First-principles data

Q: What does LAK on r²SCAN geometries give for an In atom (neighbours O at 2.05, 2.08, 2.09 and 2.22 Å; H at 2.02 Å; nearest metal Zn at 3.15 Å; 2.02 Å from the defect) at an O vacancy holding one H (charge +1; as H on metal; the missing O was bonded to 4 In; nearest metals In at 2.1 Å, In at 2.3 Å, In at 2.3 Å, In at 2.5 Å and In at 3.1 Å) in amorphous InGaZnO_x (In/Ga/Zn molar ratio 3/1/1) (remark: such values missed their lab check, which had only other elements; a learned potential made the glass)?
A: The quadrupole coupling C_Q of ¹¹⁵In is -201 MHz and the field-gradient asymmetry η is 0.35.